First-principles data

elementary step Rh(acac)(CO)$_2$* → Rh(CH$_3$C(O)CHC(CH$_2$)O)(CO)$_2$* + H* on CH$_3$-precovered Rh(211) (5.6 CH$_3$/nm²), 1.78 nm² cell, acac: acetylacetonate
functional: harmonic transition-state theory on optB88-vdW//rev-vdW-DF2
remark: the same calculation in rev-vdW-DF2 missed its lab check on clean surfaces' barriers; may be too fast, as any rise to the separated fragments isn't counted
lg(k$_{fwd}$/s⁻¹) at 200 °C: 7.0
lg(k$_{fwd}$/s⁻¹) at 300 °C: 7.9
lg(k$_{fwd}$/s⁻¹) at 400 °C: 8.6
log10 of the reactive sticking probability at 300 °C, assuming no blocking by the layer: 0.0

N$_2$H$_4$* → NH$_2$NH* + H* on Mo(110) precovered with 2.9 (CH$_3$)$_3$CN/nm², simulation cell of 1.75 nm² in the surface plane
functional: harmonic transition-state theory on r2SCAN+rVV10//rev-vdW-DF2
remark: the same calculation in rev-vdW-DF2 missed its lab check on clean surfaces' barriers
lg(k$_{fwd}$/s⁻¹) at 200 °C: 9.3
lg(k$_{fwd}$/s⁻¹) at 300 °C: 10.0
lg(k$_{fwd}$/s⁻¹) at 400 °C: 10.5
log₁₀(k_−1/s⁻¹), reverse step, per site with θ = 1 for each reacting adsorbate, T = 300 °C: -5.0

the reaction CCHCC* → CHC* + C2* on Ir(100)
functional: harmonic transition-state theory on r2SCAN+rVV10//rev-vdW-DF2
remark: the same calculation in rev-vdW-DF2 missed its lab check on barriers
lg(k$_{fwd}$/s⁻¹) at 200 °C: -1.9
lg(k$_{fwd}$/s⁻¹) at 300 °C: 0.8
lg(k$_{fwd}$/s⁻¹) at 400 °C: 2.7
log₁₀(k_−1/s⁻¹), reverse step, per site with θ = 1 for each reacting adsorbate, T = 300 °C: 0.9